Calculated properties

Crystal, Symmetry, System, Theory, Remark, Magnetic moment [μB per atom], experiment
Co-Cu compound Co5Cu3, R-3m, +2.25% biaxial strain in the (0001) plane, BEEF-vdW, -, 1.03, -
VNbTaO6, P42nm, spins alternating (001) planes, optPBE-vdW, -, 0.00, -
Co-Pd compound Co3Pd5, P4/mmm, -, PBEsol+SOC, -, 0.92, -
molybdenum tribromide, Pm-3m, -, AM05, not the ground state; doubtful, 0.00, -
BaMn3O4, Cmmm, -, DFT-PBEsol, -, 1.32, -
Fe-Pt-Ni compound Fe2Pt5Ni3, C2/m, +2% uniaxial strain along [010], DFT-PBEsol, -, 0.95, -
CoPd, P4/nmm, -, DFT (LDA), -, 1.01, "CoPd (Fm-3m): saturation moment per atom 1.16 μB (extrapolated to 0 K and infinite field, magnetic induction)"
Cr2Te2BrI, Pmm2, spins alternating (110) planes, DFT (LDA), -, 0.00, -
ReTe2Cl12, P-1, +2.4% uniaxial strain along [001], rev-vdW-DF2, -, 0.20, -
Tl2FeSnTe4, I-42m, -, DFT-HSE06, -, 0.00, -
Co-Ga compound Co3Ga, Cmcm, spins ferromagnetic, DFT-HSE06, doubtful: the cell isn't fully relaxed, 1.42, -
lanthanum manganese platinum arsenide (La2MnPt3As4), P-4m2, spins alternating (100) planes, DFT-r2SCAN, -, 0.00, -
lead manganese fluoride (PbMn2F6), P-31m, -, DFT-PBEsol, -, 1.11, -
cobalt nickel silicide (CoNi2Si2), I4/mmm, -, WC, -, 0.19, -
Mn-Li-Zn compound MnLi3Zn4, P4/mmm, on the lattice of MnAg3Zn4, DFT-PBEsol, -, 0.33, -
TiAu2In, P4/mmm, -, DFT-r2SCAN, -, 0.23, -